heavily In-doped GaN (P6₃mc) at a doping level of 6.1×10²⁰ cm⁻³ (1.39% of Ga replaced), periodic dopants in the neutral charge state, lattice vectors of the r2SCAN-relaxed undoped host, spin-orbit effects omitted by r2SCAN meta-GGA (remark: not checked against measurements) -> valence-band shift ΔEv relative to the undoped crystal, aligned at the host cores 0.005 eV, unfolded weight at the valence band edge Ev 99 %, projection of the VBM state onto In 0.5 %, conduction-band shift ΔEc relative to the undoped crystal, aligned at the host cores -0.017 eV, band-unfolding weight of the CBM state 100 %, indium character of the conduction band edge 1.4 %
GaP (F-43m) with O on 6.25% of the P sites (1.5×10²¹ cm⁻³), periodic array of neutral dopants, at the undoped r2SCAN lattice, no spin-orbit coupling by TASK on r²SCAN geometries (remark: not checked against measurements) -> valence-band shift ΔEv relative to the undoped crystal, aligned at the host cores -0.160 eV, unfolded weight at the valence band edge Ev 88 %, projection of the VBM state onto O 1.9 %, minority-spin VBM minus majority-spin VBM 0.022 eV, conduction-band shift ΔEc relative to the undoped crystal, aligned at the host cores 0.089 eV, band-unfolding weight of the CBM state 84 %
lithium-doped ZnTe (F-43m) with a dopant concentration of 5.6×10²⁰ atoms/cm³ (3.12% of the zinc replaced), periodically repeated neutral impurity, at the pure host's r2SCAN+rVV10 lattice constants, SOC not included by LAK on r²SCAN geometries (remark: not checked against measurements) -> valence-band shift ΔEv relative to the undoped crystal, aligned at the host cores 0.046 eV, unfolded weight at the valence band edge Ev 99 %, projection of the VBM state onto Li 0.3 %, conduction-band shift ΔEc relative to the undoped crystal, aligned at the host cores 0.061 eV, band-unfolding weight of the CBM state 92 %, lithium character of the conduction band edge 0.0 %
P-4m2 phase of InAlP2 with silicon substituted for 3.12% of its aluminum atoms (3.4×10²⁰ dopants per cm³), ordered alloy, periodically repeated neutral dopants, lattice constants fixed at the undoped r2SCAN values, no SOC by TASK on r²SCAN geometries (remark: not checked against measurements) -> valence-band shift ΔEv relative to the undoped crystal, aligned at the host cores -0.012 eV, unfolded weight at the valence band edge Ev 99 %, projection of the VBM state onto Si 0.1 %, conduction-band shift ΔEc relative to the undoped crystal, aligned at the host cores -0.076 eV, band-unfolding weight of the CBM state 79 %, silicon character of the conduction band edge 3.8 %